| compound | symmetry | system | method | remark | result |
|---|---|---|---|---|---|
| AlW6Si | No. 200 | - | rMS-RPBEl | - | formation energy from the elements -0.06 eV per atom |
| Mg4SiGeO8 | No. 156 | - | GGA-PBEsol | - | v_L (polycrystal) 7.549 km s⁻¹; polycrystalline transverse sound velocity 4.271 km s⁻¹; Debye temperature Θ_D from the average sound velocity 641.1 K |
| BiSc6Sb2S3 | No. 12 | - | LDA (VWN) | doubtful: it includes the strain energy of another functional's geometry | ΔH_mix relative to Sc2BiS (R-3m) and Sc2SbS (R-3m) 1.830 meV atom⁻¹ |
| As2Te2Se | No. 71 | - | r2SCAN+SOC | - | mean atomic volume 26.7 A^3/atom |
| Ir2RhTa | No. 123 | - | r²SCAN | - | compression modulus 330 GPa |
| MoNb6 | No. 12 | - | MACE-MPA-0 (machine-learned potential) | - | formation energy from the elements -0.04 eV per atom |
| MoTiGe4 | No. 22 | - | HSE06 | - | computed electronic band gap 0.00 eV |
| Al6AsPS4 | No. 12 | on the lattice of Sc6AsPS4 | r²SCAN | - | density of states within about 0.4 eV of the Fermi energy 0.278 states/eV per atom |
| Ni2AuAg | Fm-3m | - | GGA-PBEsol | - | C12 173.8 GPa; C44 109.0 GPa; max. atomic spin moment m_s 0.230 μ_B; Poisson's ratio (Voigt–Reuss–Hill average) 0.394 |
| SnCd4Se5 | No. 139 | - | MS1 | - | density of states within about 0.2 eV of the Fermi energy 0.162 states/eV per atom |
| TaNb4Mo | Cmmm | -1% uniaxial strain along [100] | GGA-PBEsol | without LO-TO splitting | highest-frequency Γ mode without LO–TO splitting 239 1/cm |
| LiNaSeO4 | No. 82 | - | r²SCAN | - | mean atomic volume 14.7 A^3/atom |
| ZnCsSbBr5Cl | No. 1 | - | GGA-PBEsol | doubtful | m_e* 0.94 m0 |
| SnSi5C2 | No. 38 | - | PET-OMAD-S (machine-learned potential) | without LO-TO splitting | highest-frequency Γ mode without LO–TO splitting 723 1/cm |
| Ba2BiTaO6 | C2/m | +3% biaxial strain in the (100) plane | r²SCAN | - | unit cell dimension a 10.48 Å; lattice parameter b 6.227 Å; cell parameter along the c axis 6.293 Å; D_calc 7.686 g/cm^3; average distance from each atom to its closest neighbor 2.185 Å; shortest center-to-vertex distance in the Bi coordination polyhedron 2.299 Å |
| NiPt2Ba | No. 166 | on the lattice of BaIr2Ni | LDA | - | density of states within about 0.2 eV of the Fermi energy 0.766 states/eV per atom; Fermi velocity averaged over the Fermi surface 4.484 10⁵ m/s |